Within r2SCAN on HSE06 geometries, Pd on Ti's site in rutile TiO2 (space group P42/mnm) (charge +1, spin 1/2, about C1 symmetry) (remark: a lower, rearranged state exists) is found to have a total spin population on the O atoms of 0.95 electrons, a total spin population on the Pd atoms of 0.13 electrons and a total spin population on the Ti atoms of -0.08 electrons.
The Zr_Hf–H_i center in HfO2 (space group Pca21) (charge -1, C1 symmetry) was studied in r²SCAN, where its length of the shortest H–Hf bond at the defect center equals 1.950 Å and its total spin magnetic moment equals 0 μB.
Within dielectric-dependent r2SCAN hybrid on r2SCAN geometries, Mn-on-In substitution at the P-core perfect 60° dislocation of InP (space group F-43m) (Burgers vector 1/2⟨110⟩, line along ⟨110⟩, glide plane (111), core structure: glide set, with a 5/7 ring and a single period, one defect per 16.7 Å of line) (remark: the same calculation in r2SCAN missed its lab check in Si; the core shifts or is rebuilt, so it depends on the defects' spacing; includes the potential of a charged line, which depends on the cell) is found to have a binding energy to the dislocation, positive if they attract, Fermi level 63% of the way up the gap, charge +2 at the core and -1 in the bulk of 0.02 eV.
Na on Cd's site next to a vacancy of Cd in zinc-blende CdTe (space group F-43m) (charge -1) was studied in r²SCAN (remark: such values missed their lab check, which had only other elements), where its mean initial-state Cd 3d binding energy shift of 2 atoms at 5.8 Å from the defect centre, relative to the pristine crystal equals -0.36 eV, its mean initial-state Cd 3d binding energy shift of 2 atoms at 6.2 Å from the defect centre, relative to the pristine crystal equals -0.37 eV, its initial-state ΔBE(Cd 3d) vs. defect-free crystal (single atom at r = 6.8 Å from defect center) equals -0.38 eV and its initial-state ΔBE(Cd 3d) vs. defect-free crystal (single atom at r = 7.4 Å from defect center) equals 0.29 eV.
Within B3LYP-D4/C-PCM, the intermediate in the aqueous oxidation of the Si-H bond of SiH2(NH2)-H (a cluster model of hydrogen-rich nitride or polysilazane) by H2O2 (3 further explicit waters, etchant at 1 mol/L, multistep oxidation; at this point: adduct) is found to have a Si–H_LG distance (LG: leaving group) of 1.483 Å, a d(Si–O) of the new bond of 1.795 Å and an angle θ between the newly formed bond and the bond to the leaving group (LG) of 96 deg.
Within ωB97M-V/SMD//B3LYP-D4, aqueous Hf-O scission with HF as the etching species (Hf(OH)3-OHf(OH)3 cluster for HfO2) (no further explicit waters, etchant at 1 mol/L, a path on which the metal first binds the new group) (remark: this method missed its lab check; the metal has fewer neighbors than in many solids, so may react far more easily than its film; the metal may hold too few waters; ωB97M-V's barriers on metals are below measured ones; forms with a further bridge, which can be much lower, were left out) is found to have a Gibbs free energy barrier at 25 °C (largest rise from the reactants or any preceding minimum) of 68.3 kJ mol⁻¹ and a log10 of the Eyring rate constant per bond (s⁻¹) at 25 °C and 1 M etchant of 0.8.
Within PBEsol on r2SCAN+rVV10 geometries, (001)-oriented monoclinic P21/c Hf0.5Zr0.5O2 between two N-ended TiN(111) electrodes, short-circuited (8 cation planes thick, ordered alloy, clamped to the polar phase's lattice, twofold axis a along the polar phase's long axis, rock-salt TiN strained to fit the film, abrupt single-domain model) (remark: not checked against measurements; an electrode reconstructed) is found to have a magnitude of the film's internal electric field along the surface normal of 0.6 MV/cm.
Within rev-vdW-DF2, Mo in place of one Si atom in the top plane of the Si/Ti-terminated C54-TiSi2(131) surface (axes a < b < c) is found to have a Mo height above the topmost atoms of the clean surface of -0.18 Å, a distance of Mo from the ideal lattice position of 0.23 Å, a Mo–Ti nearest-neighbour distance of 2.51 Å, a Mo–Si nearest-neighbour distance of 2.62 Å, a Bader charge of the molybdenum atom of -0.27 e and a largest host-lattice atomic displacement u_max of 0.14 Å.
Within r²SCAN, the Mg_Al–N_O center in θ-Al2O3 (charge +1, at a 3-fold site of O, C1 symmetry, local vibrational mode: the only one, mainly a stretch of O-N) (remark: its lab check passed, but had no case like this) is found to have a Δω_harm (¹⁴N → ¹⁵N at the defect N) of -18.6 1/cm and a Δω_harm (¹⁶O → ¹⁸O at an O site 1.40 Å from the defect N) of -23.4 1/cm.
Within r2SCAN ΔSCF on r2SCAN+rVV10 geometries, an F atom (no bond to the surface; accepting 3 H bonds from N) of reacted HF (split into F (with no bond to the surface) and H (on N)) on GaN(10-10) with coadsorbed NH2 and H, one on each first-layer Ga and N atom, respectively (coverage 1.01 per nm²) (remark: not checked against measurements; other products may be lower) is found to have a F 1s BE shift (reference: F attached to H in HF vapor) of -7.52 eV, a F 1s binding-energy shift excluding final-state relaxation, relative to F bound to H in gaseous HF of -3.74 eV and a screening contribution to the F 1s binding energy shift with respect to F bound to H in gaseous HF of -3.78 eV.
Within HSE06-D3(BJ)//r2SCAN+rVV10, the reaction Bi (adatom) + As (top layer) → Bi (top layer) + As (adatom) (incorporation of an adatom) on clean (110)-oriented InAs surface (1.57 nm² cell) (remark: not checked against measurements) is found to have an incorporation energy (negative if favorable) of 0.48 eV.
Within r2SCAN+rVV10//rev-vdW-DF2, atomic N adsorbate on Si-terminated TaSi2(10-12) with a preadsorbed Si density of 7.9 per nm² (1.53 nm² cell) (remark: the same calculation in rev-vdW-DF2 missed its lab check on clean surfaces; the surface itself rearranges) is found to have a formation energy (reference species: NH3(g), H2(g)) of -0.20 eV and a ΔΔE_ads vs. clean surface (positive = weaker binding) of 0.24 eV.
Within r2SCAN+rVV10, a shorted capacitor of monoclinic (P21/c) ZrO2 (001) between RuAl(110) electrodes (8 cation planes thick, clamped to the polar phase's lattice, twofold axis a along the polar phase's long axis, CsCl-type RuAl strained to fit the film, abrupt single-domain model) (remark: not checked against measurements) is found to have a total energy of the capacitor minus that of its polar-film counterpart of -31 meV per formula unit and a combined interface and field term in the energy relative to the polar-film capacitor of -0.01 J m⁻².
A Zr atom (bonded to 4 N, and to 2 O of the surface) of intact adsorbed Zr(NEtMe)4 on surface-hydroxylated m-ZrO2(-111) (4.5 OH_br/nm²) (coverage 0.75 per nm²) was studied in HSE06 ΔSCF on r2SCAN+rVV10 geometries (remark: not checked against measurements; a bond of the surface opens; less sure for a transition metal in a compound), where its core-level Zr 3d5/2 binding-energy shift (relative to Zr bonded to 4 N in gaseous Zr(NEtMe)4) equals 0.59 eV.
interstitial hydrogen in amorphous indium tin zinc oxide (In:Sn:Zn = 4:1:1) (150-atom sample no. 4) was studied in HSE06 (relaxed in HSE06) (remark: a learned potential made the glass; not checked against measurements; the RPA puts such levels lower in energy), where its conduction band minimum minus the (+1/-1) transition level from the lowest formation energy over sites in each charge state (only the hydride included for -1) equals -1.34 eV and its (+1/-1) charge transition level below the conduction band minimum, between the most stable site of each charge state equals -0.93 eV.
The etch step (*N)Si(OH)3 + H2O(g) + H2O(g) → *NH + H2O(g) + Si(OH)4(g) (H2O breaking the last Si-N back bond, with a second H2O as the proton's relay; once the site has reacted with 2 H2O; the site also has a dative bond to *NH2) on NH2/NH-terminated β-Si3N4(10-10) (4.5 NH2/nm², 4.5 NH/nm²) (1.32 nm² cell) was studied in HSE06-D3(BJ)//r2SCAN+rVV10 with a ωB97M-V cluster correction (remark: r2SCAN+rVV10 missed its lab check on barriers; a barrierless path may exist; a higher saddle may lie on the way; a lower path may exist), where its intrinsic activation barrier (referenced to the adsorbed reactants) equals 1.39 eV, its ΔETS vs. isolated reactants equals 0.09 eV, its back-reaction barrier from an intermediate equals 2.03 eV and its overall energy barrier (largest increase from any state to a subsequent one, including desorption) equals 1.80 eV.
Within RPBE//rev-vdW-DF2, the reaction Ni(tmeda)Cl2(g) + 5/3 Al(CH3)3(g) → NiAl(s) + 2/3 AlCl3(g) + tmeda(g) + 5/2 C2H4(g) + 5/2 H2(g) (tmeda: tetramethylethylenediamine) (remark: this method missed its lab check, putting depositions too far uphill) is found to have a reaction energy from total electronic energies of -0.32 eV, a Gibbs free energy of reaction at 200 °C and 1 bar partial pressure of each gas of -3.03 eV, a Gibbs free energy of reaction at 300 °C and 1 bar partial pressure of each gas of -3.49 eV and a Gibbs free energy of reaction at 400 °C and 1 bar partial pressure of each gas of -3.95 eV.
Within PBEsol ΔSCF on r2SCAN geometries, an O atom (bonded to 1 Ti at 2.01 Å and 2 Hf at 2.02 to 2.16 Å; 2.8 Å from the defect's centre; 2.2 Å into the amorphous HfO2 from the electrode's outer plane) at C on O's site (0.4 Å outside the electrode's outer plane) in a stack of metal-insulator-metal stack (amorphous HfO2, Ti3AlC(001) electrodes) (remark: atoms' shifts narrowly missed their lab check; one small model of the interface; includes a wider rearrangement of the stack; atoms move off their sites; the stack's own moments are left out) is found to have an O 1s core-level shift relative to the same atom in the defect-free structure of -0.39 eV, an O 1s binding-energy shift excluding final-state screening, vs. the same atom with no defect of -0.33 eV and a final-state contribution to the O 1s core-level shift relative to the same atom without the defect of -0.06 eV.
the •Ge≡Ge3 defect near the HfO2/Ge(001) interface (0.6 Å into the Ge from interface 1, the upper (001) face of Ge against HfO2, total charge +1, reaction: Ge-H → bare Ge + H in a nearby bond) was studied in HISS (remark: one path at one site in one model; an end point may not be fully relaxed; may include a change elsewhere in the stack; not checked against measurements), where its final-state energy vs. neutral passivated site plus a hole at EV of Ge equals 1.34 eV.
the aqueous-phase complexation reaction Pt(OH)4(H2O)2 + HSO4⁻ + H⁺ ⇌ Pt(SO4)(OH)2(H2O)3 + H2O (ligand, in any protonation state: sulfate) was studied in ωB97M-V/SMD//B3LYP-D4 with 12 explicit outer waters (remark: not checked against measurements, and ωB97M-V/SMD's mean absolute error on binding constants is 2.5 log units), where its base-10 logarithm of the equilibrium constant at 25 °C equals 4.3 and its standard reaction free energy ΔG° at 25 °C equals -24.8 kJ mol⁻¹.
the SiF2–NH linkage (Si–N) in the cyclic silicon nitride cluster SiF2NH(SiH2NH)2 cleaved by HF together with H3O⁺ in aqueous solution (3 further explicit waters, etchant at 1 mol/L, its parts already together, associative path) was studied in ωB97M-V/SMD//B3LYP-D4 (remark: this method missed its lab check; ωB97M-V's Si-N barriers are far below those from measured etch rates), where its Gibbs free energy barrier at 25 °C (largest rise from the reactants or any preceding minimum) equals 24.3 kJ mol⁻¹ and its log10 of the reaction rate per bond in 1/s from the Eyring equation at 25 °C with the preassociated etchant complex at 1 M equals 8.5.
An O atom (bonded to 3 Ga; 2.89 Å from the defect) at an O vacancy (charge 0; the missing O was bonded to 1 In and 2 Ga; nearest metals Ga at 1.4 Å, In at 2.0 Å, Ga at 2.7 Å, Ga at 2.9 Å and Ga at 3.3 Å) in amorphous indium gallium oxide with an atomic In:Ga ratio of 1:5 was studied in r²SCAN (remark: not checked against measurements; a learned potential made the glass; with the core hole its sign may differ), where its initial-state contribution to the O 1s binding energy shift from the average over O atoms in the defect-free film equals 0.61 eV and its initial-state O 1s core-level binding energy shift relative to the same atom in the defect-free structure equals 0.57 eV.
Within PBEsol on HSE06 geometries, Mg on Si's site next to Sc on Si's site in 4H-SiC (space group P63mc) (4H polytype, charge -1, spin 1, on the hexagonal site of Si and the quasi-cubic site of Si, about C1 symmetry) (remark: such values missed their lab check; the ground state is unsure; not corrected for spin contamination) is found to have a spin-spin contribution to the zero-field splitting D of -966 MHz and a magnitude of the zero-field splitting parameter E (spin-spin contribution only) of 161 MHz.
the elementary step *CH3C(CH2)NC(CH2)NCH(CH2)CH2 → *CH2CH(CH2)NC(CH2)NC(CH2)CH2 + *H on the Ni/Si-terminated (010) facet of NiSi in the cell setting with b < a < c was studied in harmonic transition-state theory on optB88-vdW//rev-vdW-DF2 (remark: the same calculation in rev-vdW-DF2 missed its lab check on barriers), where its 200 °C forward rate constant, log10(k/s⁻¹) equals 5.2, its 300 °C forward rate constant, log10(k/s⁻¹) equals 6.3, its 400 °C forward rate constant, log10(k/s⁻¹) equals 7.1 and its log10(k_rev/s⁻¹) at 300 °C, per site at unit coverages equals 5.6.